Simulation summary

MACE-MPA-0 (machine-learned potential) predicts that SiCO4 [P1, No. 1] has a Voigt–Reuss–Hill shear modulus of 36.26 GPa, an isotropic Young's modulus in the Voigt–Reuss–Hill (VRH) scheme of 90.85 GPa, a Γ-point frequency of the computational cell's topmost phonon branch of 1144 1/cm, a SiO2–CO2 mixing energy (P1 endmembers as reference) of 51.89 meV per atom, a νH of 0.253 and an aggregate compressional wave velocity VP of 6.892 km s⁻¹.
SevenNet-l3i5 (machine-learned potential) gives Ti2AgPtGa2 [P-6m2, No. 187] a Voigt–Reuss–Hill shear modulus of 21.42 GPa, an isotropic Young's modulus in the Voigt–Reuss–Hill (VRH) scheme of 60.98 GPa, a C11 of 196.4 GPa, a C12 of 168.0 GPa, a C13 of 97.41 GPa and a C33 of 139.5 GPa.
MACE-MPA-0 (machine-learned potential) gives Zr5Ru3 [P4/mmm, No. 123] a Voigt–Reuss–Hill shear modulus of 57.85 GPa, an isotropic Young's modulus in the Voigt–Reuss–Hill (VRH) scheme of 155.3 GPa, a C11 of 275.8 GPa, a C12 of 105.6 GPa, a C13 of 114.1 GPa and a C33 of 257.6 GPa.
GGA-PBEsol predicts that CaSnSe2 [R-3m, No. 166] has a Voigt–Reuss–Hill shear modulus of 30.06 GPa, an isotropic Young's modulus in the Voigt–Reuss–Hill (VRH) scheme of 75.96 GPa, a C11 of 88.40 GPa, a C12 of 27.62 GPa and a C13 of 41.22 GPa.
PBEsol+U predicts that Li5CuO4 [C2/m] has a Voigt–Reuss–Hill shear modulus of 43.87 GPa, an isotropic Young's modulus in the Voigt–Reuss–Hill (VRH) scheme of 111.7 GPa, a νH of 0.273, an aggregate compressional wave velocity VP of 7.078 km s⁻¹ and a transverse sound velocity vt of the polycrystalline aggregate of 3.954 km s⁻¹.
PET-OMat-S (machine-learned potential) gives NbNiIrPt [Pmmm, No. 47] a Voigt–Reuss–Hill shear modulus of 114.1 GPa, an isotropic Young's modulus in the Voigt–Reuss–Hill (VRH) scheme of 297.3 GPa, a νH of 0.303, an aggregate compressional wave velocity VP of 5.137 km s⁻¹, a transverse sound velocity vt of the polycrystalline aggregate of 2.732 km s⁻¹ and a θD from elastic constants of 371.6 K.
PET-MAD-S 1.6+D3(BJ) (machine-learned potential) gives Ba2SrCa3As6 [R32, No. 155] a Voigt–Reuss–Hill shear modulus of 24.97 GPa, an isotropic Young's modulus in the Voigt–Reuss–Hill (VRH) scheme of 62.76 GPa, a Γ-point frequency of the computational cell's topmost phonon branch of 235.9 1/cm, a BaCaAs2–SrCaAs2 mixing energy (P-6m2 endmembers as reference) of 6.541 meV per atom, a νH of 0.257 and an aggregate compressional wave velocity VP of 4.208 km s⁻¹.
SevenNet-0 (machine-learned potential) gives ZrTi3Co4Si4 [I4mm, No. 107] (remark: doubtful: it relaxed to a cell whose proportions differ from the given one's by over 8%) a Voigt–Reuss–Hill shear modulus of 34.94 GPa, an isotropic Young's modulus in the Voigt–Reuss–Hill (VRH) scheme of 96.93 GPa, a Γ-point frequency of the computational cell's topmost phonon branch of 392.5 1/cm, a ZrCoSi–TiCoSi mixing energy (P4/nmm endmembers as reference) of 12.97 meV per atom, a νH of 0.387 and an aggregate compressional wave velocity VP of 5.691 km s⁻¹.